Calculated properties

r2SCAN meta-GGA run on O_i in a supercell of m-HfO2(010) between TiN(001) electrode slabs with an added 7.5 O per nm², m-HfO2, interface 1, distance to outer electrode plane 5.5 Å, defect density 9.4×10¹³/cm² (remark: one site in one model; includes a wider rearrangement of the stack; a lone defect's would differ; only one void was searched; not checked against measurements) finished: defect formation energy, E_F set by the metal electrode, μ from the total energy of the O2 molecule = -0.58 eV